Simulation summary

An O atom (bonded to 1 In, 2 Ga and 1 Zn; 3.96 Å from the defect) at interstitial H (charge +1; as a hydroxyl; nearest metals Zn at 2.5 Å, Zn at 2.5 Å, In at 2.7 Å, Ga at 3.0 Å and Ga at 3.0 Å) in a-InGaZnO4 model prepared by cooling at 270 K/ps was studied in LAK on r2SCAN geometries (remark: such values missed their lab check; a learned potential made the glass), where its ¹⁷O quadrupole coupling C_Q (eQV_zz/h) equals 2.04 MHz.